MgV$_{6}$O$_{5}$F$_{19}$ (P1) by HSE06 hybrid DFT -> largest magnitude of the magnetisation integrated over one V-centred atomic sphere 0.74 μ_B